Calculated properties

* alpha-Zn3V2O8, tellurium-on-vanadium substitution, 1 out of 4: r²SCAN total magnetic moment per cell 1 μB, largest atomic spin magnetic moment 0.316 μB
* ScPtPd2 (P4/mmm, #123), neutral antisite platinum on the palladium sublattice, 32 atoms per supercell, pure elements as reference: r²SCAN formation enthalpy -0.31 eV
* LaRh2Zn3 (P6/mmm, #191), neutral antisite lanthanum on the rhodium sublattice, 36 atoms/cell: HSEsol N(E) within ~0.4 eV of EF 0.419 states/eV per atom
* Cd3SSe2 (Cc, #9), arsenic-on-sulfur substitution, 1 out of 6: HSE calculated HOMO-LUMO gap 0.494 eV, total magnetic moment per cell 1 μB, largest atomic spin magnetic moment 0.386 μB
* RbMgAs (P4/nmm): CAM-B3LYP calculated bandgap energy 4.24 eV
* Sn7Ge2Si7 (P2, #3): r²SCAN unit-cell parameter a 5.956 angstrom, b 5.987 angstrom, lattice constant c 11.89 angstrom
* Mg4Rh2PtAu (R-3m, #166): HSE N(E) within ~0.4 eV of EF 0.177 states/eV per atom
* Mn2InTaO6 (R3), N substituting for O (site 1 of 2), 1 in 24: r²SCAN unit-cell parameter a 5.338 angstrom, lattice constant c 14.28 angstrom, average distance from the dopant site to its 4 nearest neighbors 2.060 angstrom, change in cell volume per atom -0.536 %
* Zr3TaSe8 (R-3m), sheet, 1 layer: rVV10 N(E) within ~0.2 eV of EF 0.381 states/eV per atom
* ZrMoGe (Pnma), (010) surface, 5.3 Å film: PET-MAD-S 1.6 (machine-learned potential) surface energy per unit area 2.45 J/m²
* Cu2Ag2Al3 (P1, #1): EAM (force field) Voigt–Reuss–Hill shear modulus 37.54 GPa, aggregate Young's modulus Y (VRH) 102.2 GPa, largest normal-mode wavenumber at the simulation cell's Brillouin-zone center 278.3 cm-1, enthalpy of mixing ΔH_mix from the R3 end members Ag4Al3 and Cu4Al3 7.176 meV per atom, Poisson's ratio (Voigt–Reuss–Hill average) 0.361, speed of sound (longitudinal, polycrystalline) 5.167 km/s
* Ba8Sr6Ir (R-3), neutral Sr vacancy, 30-atom cell: optPBE-vdW N(E) within ~0.4 eV of EF 1.343 states/eV per atom
* YZr5N6 (C2/m, #12), neutral zirconium vacancy defect (site 2 of 3), 36 atoms/cell: r²SCAN N(E) within ~0.4 eV of EF 0.248 states/eV per atom
* CaZn2GaAl(100) surface (Imm2, #44), 12.2 Å slab: optB86b-vdW (remark: doubtful: it includes the strain energy of another functional's geometry) surface energy per unit area 1.19 J/m²
* SnWMoSe5S (Cm): HSE06+D3(BJ) calculated bandgap energy 0.39 eV
* SrNbIr(100) surface (P4/nmm, #129), 9.1 Å slab: HSE calculated bandgap energy 0.00 eV